Formula	Space group	Theory	Remark	ΔE_mix vs. Fm-3m ZrN and Fm-3m ZrAs [meV/atom]
Zr4AsN3	Pm-3m	PBEsol	doubtful: the cell and its end members may not have kept one structure	507.7
Zr2AsN	P4/mmm	r2SCAN	doubtful: the cell and its end members may not have kept one structure	579.9